Computed values

When Nd4C3O4 (space group #10) is calculated with DFT-r2SCAN, the formation energy per atom is -2.22 eV/atom.

We ran DFT-r2SCAN on B2Se3 (space group R32) and found that its formation energy per atom is -0.16 eV/atom.

We ran r2SCANh on Sn8AgSrBa6O24 (space group #38) and found that its formation energy per atom is -2.26 eV/atom.

We ran DFT-r2SCAN on LuCuSe2 (space group C2/m) and found that its formation energy per atom is -1.36 eV/atom.

We ran r2SCAN+rVV10 on AlIn2As3 (space group #9) and found that its formation energy per atom is -0.44 eV/atom.

When Ca11Sb12O41 (space group #156) is calculated with DFT-HSE06, the formation energy per atom is -2.07 eV/atom.

When Fe5Ge2As2 (space group #84) is calculated with DFT-r2SCAN, the formation energy per atom is -0.01 eV/atom.

We ran r2SCAN+U on VGaO4 (space group #152) and found that its formation energy per atom is -2.24 eV/atom.

When Re2MgN4 (space group #3) is calculated with DFT-r2SCAN, the formation energy per atom is -0.53 eV/atom.

When Zn2CuNi12V (space group #123) is calculated with DFT-r2SCAN, the formation energy per atom is -0.12 eV/atom.

When PdP4F12 (space group #217) is calculated with r2SCAN+rVV10, the formation energy per atom is -2.46 eV/atom.

We ran r2SCAN+rVV10 on Sn3Ge19Si4 (space group #5) and found that its formation energy per atom is 0.03 eV/atom.